At the r²SCAN level, Ca3Zn11 (Immm) shows a Debye temperature derived from elastic moduli of 304.2 K.
According to MACE-MPA-0 (machine-learned potential), LaCo2SiN (Cmcm) has a Debye temperature derived from elastic moduli of 411.4 K.
According to HSE, Cu2Ga4P2Se3S (C2) has a Debye temperature derived from elastic moduli of 338.3 K.
According to BEEF-vdW, BaSrZnSeO6 (F-43m) has a Debye temperature derived from elastic moduli of 433.5 K.
At the EAM (force field) level, Ti8Pd2CoCu (C2/m) shows a Debye temperature derived from elastic moduli of 294.5 K.
At the PET-OMAD-S (machine-learned potential) level, Zr6N6Te2S (P-31m) shows a Debye temperature derived from elastic moduli of 448.0 K.
At the r²SCAN level, LuAlC (P21/m) shows a Debye temperature derived from elastic moduli of 460.2 K.
At the EAM (force field) level, Pd3Al (P4/mbm) (remark: doubtful) shows a Debye temperature derived from elastic moduli of 290.7 K.
At the PET-OMat-S (machine-learned potential) level, MoCoSi (Pnma) shows a Debye temperature derived from elastic moduli of 538.3 K.
At the GGA-PBEsol level, Ag2PbMnCl6 (R-3) shows a Debye temperature derived from elastic moduli of 156.3 K.
According to r²SCAN, Bi3Sb2Se (C2/m) has a Debye temperature derived from elastic moduli of 147.8 K.
According to PET-OMAD-S (machine-learned potential), Sc8SnGe3Se4 (R-3m) has a Debye temperature derived from elastic moduli of 348.3 K.
At the r²SCAN level, AgAl4InSe8 (P-42m) shows a Debye temperature derived from elastic moduli of 228.1 K.
According to r²SCAN, HfZrAl (P63/mmc) has a Debye temperature derived from elastic moduli of 338.2 K.
At the GGA-PBEsol level, YSc2Cu (Cmcm) shows a Debye temperature derived from elastic moduli of 269.8 K.
According to DFT-LDA, Mg5S4Se (I4/mmm) has a Debye temperature derived from elastic moduli of 534.7 K.
According to GGA-PBEsol, LiLuS2 (I41/amd) has a Debye temperature derived from elastic moduli of 352.0 K.
At the SevenNet-l3i5 (machine-learned potential) level, Li2NiCu9 (P-3m1) shows a Debye temperature derived from elastic moduli of 340.4 K.
According to PET-OMat-S (machine-learned potential), AgAu5Cu (Imm2) has a Debye temperature derived from elastic moduli of 133.2 K.
According to PET-OMat-S (machine-learned potential), Ti8Co5Ir3 (I4/mmm) has a Debye temperature derived from elastic moduli of 361.6 K.
At the r²SCAN level, SnGe2C3Si2 (P1) shows a Debye temperature derived from elastic moduli of 627.8 K.
According to PET-OMAD-S+D3(BJ) (machine-learned potential), Cd6S4TeSe (C2) has a Debye temperature derived from elastic moduli of 275.5 K.
According to GGA-PBEsol, V2OF4 (C2/c) has a Debye temperature derived from elastic moduli of 476.4 K.
At the HSE level, PtAl2In2Ga (P-4m2) shows a Debye temperature derived from elastic moduli of 243.6 K.